First-principles data

orthorhombic K5TlS3 (potassium thallium sulfide) (space group Imm2, no. 44) | r2SCAN+rVV10 | density: 2.78 g/cm³ | energy above competing phases: 37 meV/atom | cohesive energy: 2.90 eV/atom